First-principles data

KHoTi2O6 (Pm), no spin by r2SCAN meta-GGA (remark: 4f levels left out) -> theoretical smallest direct band-gap energy Eg,dir 2.82 eV
Be4ZnS5 (Cmc2_1) by HSE06 hybrid DFT -> theoretical smallest direct band-gap energy Eg,dir 4.93 eV, ρ 2.84 g/cm^3, E_hull (compound itself excluded from the hull) 22 meV atom⁻¹
norsethite barium magnesium carbonate (R-3m) by r2SCAN meta-GGA -> theoretical smallest direct band-gap energy Eg,dir 4.84 eV
lead telluride (P6_3/mmc) by HSE06 hybrid DFT -> theoretical smallest direct band-gap energy Eg,dir 0.81 eV [experimental value: PbTe (rocksalt, Fm-3m): smallest direct gap 0.32 eV (300 K)]